Computed values

Within RPBE//r²SCAN+rVV10, the reaction BH3(g) → BH2* + H* (dissociative adsorption) at the two atoms of one dimer (bare Si and bare Si) on biaxially strained (−1.5%) clean Si(001)-(2×1) (2.29 nm² slab cell) (remark: not checked against measurements) is found to have an adsorption energy before reaction, E(adsorbed) − E(separated) of -1.60 eV and an E(product) − E(separated reactants) of -1.56 eV. Within HSE06-D3(BJ)//r²SCAN+rVV10, the etch step (*NH)3SiF + HCl(g) → (*NH)2SiClF + *NH2 (HCl breaking the Si-N back bond; NH in place of three of the site's O neighbours) on α-cristobalite SiO2(101) with a single-silanol density of 4.9 × 10^14 cm⁻² (lateral cell area of 1.63 nm²) (remark: not checked against measurements) is found to have an E_ads of the reactant prior to reaction (more negative = stronger binding) of -0.50 eV, an energy of the product relative to the separated reactants of 0.16 eV and an energy of reaction at the most stable site found, referenced to the separated reactants of -0.16 eV.